Calculated properties

Compound; Case; Functional; Remark; e²qQ/h of ⁷³Ge [MHz]; Voronoi spin population of the atom [electrons]
α-quartz germanium dioxide; F_O-F_O complex, charge +1, spin 1/2, about C1 symmetry, nucleus: Ge with 3 O at 1.73 to 2.08 Å, part of the defect and with the most spin; r2SCAN on HSE06 geometries; this charge is never the stable one; -82.1; 0.506